When an O atom (bonded to 2 In and 2 Zn at 1.91 to 2.33 Å) in amorphous InGaZnO4 (a-InGaZnO4) (no defects, quench #5) is calculated with r2SCAN with semicore states (remark: such values missed their lab check; a learned potential made the glass), the NQCC C_Q for ¹⁷O is -2.82 MHz. We ran r2SCAN+rVV10 on one H2 molecule in porous organosilicate glass (SiCOH) with two methyl groups to three Si (modelled as Si27C18O45H54) (at one cell's bottleneck, centred 2.78 Å from the nearest atom of the undisturbed glass, closest contact H to H 2.83 Å) (remark: not checked against measurements; the glass is a bond-switching model; a lower path may be missing) and found that its bottleneck energy of the easiest permeation path through the glass, relative to the permeant in vacuum is -0.04 eV, its percolation barrier for diffusion through the glass, measured from the deepest site is 0.06 eV and its zero-point energy correction to the permeation barrier is 0.03 eV. When a full inhibitor layer of bis(dimethylamino)dimethylsilane (bound by SiMe2(NMe2)2 + 2 H* → SiC4H13N* + C2H7N) on model native oxide of W: a-WO3, 4.1 OH nm⁻² (in-plane cell area 1.46 nm², areal density of 2.0 molecules/nm²) is calculated with r2SCAN+rVV10 (remark: one patch of a glass that a learned potential made; the first product reacted further), the energy of the highest occupied electronic state of the slab with respect to the vacuum level is -5.32 eV and the lowest unoccupied eigenvalue of the slab, aligned to the vacuum level is -2.69 eV. When a vacancy of O next to a vacancy of O in HfZrO4 (Pc) (polar orthorhombic phase, Hf and Zr in alternate (001) planes, charge -1, spin 1/2, on the O site with 2 Hf and 2 Zr at a mean 2.19 Å and the O site with 2 Hf and 2 Zr at a mean 2.19 Å, about C1 symmetry, nucleus: Zr with 6 O at 2.09 to 2.33 Å, 3.44 Å from the atom with the most spin) is calculated with PBEsol on HSE06 geometries (remark: hardly checked against measurements for such a metal; this charge is never the stable one; much of the isotropic part may be the PAW potential's error; the isotropic part is numerically unsure by about 3 MHz; the orbital term is left out, and may be large; the isotropic part lacks core polarization), the ⁹¹Zr Fermi contact term A_iso is 11.4 MHz. We ran rev-vdW-DF2//r2SCAN+rVV10 on the reaction AlHMe2 → AlMe2* + H* (dissociative adsorption) on clean (111) surface of Ir (surface supercell of 1.02 nm²) (remark: not checked against measurements; other bonds change too) and found that its reaction energy relative to the separated reactants is -3.41 eV. When interstitial Al in beta-Si3N4 (P63/m) (charge +3) is calculated with r2SCAN + T-matrix (remark: not checked against measurements; the defect's scattering is probably a little low; a weak resonance can come from the cell's size; this method makes the pure crystal's conductivity far too high), the phonon frequency at the scattering resonance is 4.0 THz. When the aqueous conversion of [Ti(C6H11NO4)(OH)2] (distorted octahedral, singlet, ligand bound by 1 alcohol O, 1 alcohol OH, 1 amine N and 1 carboxyl O, protonated at coordinated alcohol O) to [Ti(C6H10NO4)(OH)] (trigonal bipyramidal, singlet, ligand bound by 2 alcohol O, 1 amine N and 1 carboxyl O) (balanced by liquid water; ligand, in any protonation state: bicinate) is calculated with LC-ωPBE-D3(BJ)/SMD//B3LYP-D4 with no outer waters (remark: not checked against measurements), the standard Gibbs energy change (ΔG°, 25 °C) is 3.0 kJ mol⁻¹. We ran rev-vdW-DF2 on the reaction Zr(N(CH3)2)2(Cp)* → Zr(N(CH3)2)2* + (Cp)* on Si-terminated ZrSi2(021) (axes c < a < b) (remark: this method missed its lab check; the saddle has no imaginary mode on a rigid slab; the barrier may be far too high, as the path may not begin at the reactant's lowest pose; DFT didn't follow the whole path) and found that its transition-state energy relative to the adsorbed reactant is 1.83 eV.